First-principles data

1. Ba2 Cu1 O3 (Immm): r2SCAN lattice constant a 3.801 Å, lattice constant b 4.118 Å, lattice constant c 13.05 Å
2. γ-Mg<sub>2</sub>GeO<sub>4</sub>: HSE06 lattice constant a 8.247 Å [expt.: a = 8.255 Å (spinel, high-pressure phase)]
3. Al6 Fe1 (Cmcm), Si<sub>Al</sub> defect (site 1 of 3), substitution level 1/24: PET-OMat-S (machine-learned potential) substitution energy 0.32 eV
4. F5 Ni1 Sc1 (C2/c): r²SCAN+rVV10 (remark: not the ground state) largest spin moment on one atom 1.763 μB
5. (110)-oriented Mg1 Pd2 Sc3 surface (P4/mmm), t<sub>film</sub> = 11.9 Å: r²SCAN+D3(BJ)-ATM density of states within about 0.2 eV of the Fermi level 0.833 states/eV per atom
6. In2Ga5GeP2Sb6 (P1), close pair: r²SCAN+SOC (remark: doubtful: it includes the strain energy of another functional's geometry) interaction energy of the pair (negative for attraction) -0.188 eV
7. Ba3Ru2NiO9 (P-3m1): HSE06 (remark: not the ground state) computed widest gap near the Fermi level 1.814 eV, computed gap between filled and empty levels 1.814 eV, largest spin moment on one atom 1.784 μB
8. Pt1 Ta1 (P4/mmm): PBEsol density of states within about 0.2 eV of the Fermi level 0.541 states/eV per atom, mean Fermi velocity 6.565 10⁵ m/s, shear modulus (Hill average) 130.0 GPa, Young's modulus (Hill average) 336.4 GPa, elastic constant C11 502.3 GPa, elastic constant C12 108.7 GPa
9. GaGe2Bi (I-42d): PET-OMat-S (machine-learned potential) volume 28.8 Å³ per atom
10. TiZr2TaSe8 (C2/m), neutral Se vacancy (site 3 of 4), 24-atom cell: HSE06+D3(BJ) density of states within about 0.4 eV of the Fermi level 0.141 states/eV per atom
11. (010)-oriented Co1 Ga2 Mg1 surface (P2<sub>1</sub>/c), t<sub>film</sub> = 3.6 Å: PBEsol (remark: doubtful: the average over energy may be far from the value at the Fermi level itself, and can even change the other way) density of states within about 0.2 eV of the Fermi level 0.434 states/eV per atom
12. Ca2IrRhGe4 (Amm2), Zn substituting for Ge (next to 1 Ge, 2 Ir and 1 Rh), 1 in 16: HSE06 (remark: doubtful: it includes the strain energy of another functional's geometry) substitution energy 0.12 eV
13. Fe3PtNi2, (110) film, about 7 Å thick (on the ordered crystal's own axes), with Ru for the outermost Fe: r2SCAN (remark: doubtful) work function 4.93 eV
14. HfIr3B4 (P63/m): PBEsol density of states within about 0.4 eV of the Fermi level 0.264 states/eV per atom
15. Zn<sub>2</sub>SiO<sub>4</sub>-II: DD-r²SCANH computed widest gap near the Fermi level 6.442 eV, computed gap between filled and empty levels 6.442 eV [expt.: Zn2SiO4 (willemite, R-3): band gap 5.4 eV]
16. (100)-oriented Ga1 Pt2 Zr2 surface (C2/c), t<sub>film</sub> = 13.3 Å: r²SCAN+SOC (remark: doubtful: it includes the strain energy of another functional's geometry) surface energy 1.97 J/m²
17. In1 N7 Sc4 Y2 (R-3m), V<sub>Y</sub><sup>×</sup> defect, 42-atom supercell, elemental reference states: LDA (remark: doubtful: it includes the strain energy of another functional's geometry) defect formation energy 8.86 eV
18. Al1 Ta1 (I4<sub>1</sub>/amd): HSE03 computed band gap 0.00 eV [expt.: Al1 Ta1 (phase not stated): band gap 0 eV (metallic, no gap)]
19. Ba1 O4 Y2 (Cmcm), H<sub>i</sub><sup>×</sup> defect, 28-atom host supercell: HSE06 computed widest gap near the Fermi level 4.029 eV, computed gap between filled and empty levels 0.000 eV
20. (100)-oriented Pb3 Se1 Sn2 Te4 surface (I4/mmm), t<sub>film</sub> = 4.5 Å: HISS ionization potential 5.21 eV
21. PuOsB4 (Cmmm), neutral B interstitial, 24-atom cell: r2SCAN (remark: not the ground state) density of states within about 0.4 eV of the Fermi level 0.414 states/eV per atom, spin polarisation near the Fermi level 46.08 %, net spin moment of the cell 17.63 μB, largest spin moment on one atom 4.688 μB
22. NaHf2N3 (P-3m1), Ag substituting for Na, 1 in 4: vdW-DF3-opt2 (remark: doubtful: it includes the strain energy of another functional's geometry) substitution energy 2.28 eV
23. ordered Zr<sub>0.75</sub>Ti<sub>0.25</sub>Te<sub>2</sub> (R-3m), freestanding sheet, 3 layers thick: LDA (remark: doubtful) density of states within about 0.2 eV of the Fermi level 0.308 states/eV per atom
24. Mg2LaPt (Cmcm): PBEsol energy of formation -0.68 eV per atom
25. ZrSn3S6Te2 (Cm), Cl substituting for S (site 2 of 4), 1 in 12: LDA density of states within about 0.4 eV of the Fermi level 0.246 states/eV per atom
26. Ag1 Au3 Sn3 (R-3): LDA density of states within about 0.4 eV of the Fermi level 0.358 states/eV per atom
27. Cu3 Ga2 Y2 (C2/m): r2SCAN mean distance from Ga to its 5 nearest neighbours 2.604 Å
28. Ca1 Pt7 Si2 Sr2 (C2/m): r2SCAN density of states within about 0.4 eV of the Fermi level 0.333 states/eV per atom
29. InGa7P5As3 (Cm), neutral P vacancy (site 5 of 5), 32-atom cell, from the pure elements: r²SCAN+D3(BJ)-ATM defect formation energy 3.57 eV
30. Ba2 O9 Sr1 Ti3 (Cm), Ca<sub>Ba</sub> defect, substitution level 1/4: HSE06 (remark: doubtful: it includes the strain energy of another functional's geometry) substitution energy 0.12 eV
31. Pt2 Sn3 (P6<sub>3</sub>/mmc), Ge<sub>Pt</sub> defect, dopant: Ge, 25%: vdW-DF3-opt2 density of states within about 0.4 eV of the Fermi level 0.425 states/eV per atom
32. Mo3 S2 Te6 W1 (Imm2), Te<sub>Mo</sub><sup>×</sup> defect (next to 6 Te), 24-atom host supercell: r²SCAN+rVV10 mean outward shift of the defect site's first shell of neighbours 0.342 Å, largest shift of a host atom 0.732 Å